DFT results

Within r2SCAN, a (101)-oriented surface of Ni₂TlSe₂ (nickel thallium selenide) in I4/mmm (7.3 Å thick film) is found to have a work function φ of 4.87 eV. A (101̄0)-oriented surface of AuCuSb₂ (gold copper antimonide) in P3̄m1 (14.9 Å thick film) was studied in PBE, where its work function φ equals 4.29 eV. 1T-rhodium ditelluride(101̄0) surface (16.9 Å thick film) was studied in LDA, where its work function φ equals 4.84 eV. Within PBEsol, a sheet of TaMoS4 is found to have a work function φ of 6.01 eV. intermetallic PtAuSn₂(112̄0) surface in P3̄m1 (8.6 Å thick film) was studied in PBEsol, where its work function φ equals 4.57 eV. hcp ruthenium(112̄0) surface in P6₃/mmc (6.8 Å thick film) was studied in PBE, where its work function φ equals 4.49 eV. Measurements on Ru (P63/mmc) find a work function of 4.5 eV. Within LDA, intermetallic Pd₂Ni₅(100) surface in C2/m (12.5 Å thick film) is found to have a work function φ of 5.20 eV. Within PBE, intermetallic TiRu₂Al(110) surface in P4/mmm (8.5 Å thick film) is found to have a work function φ of 4.66 eV.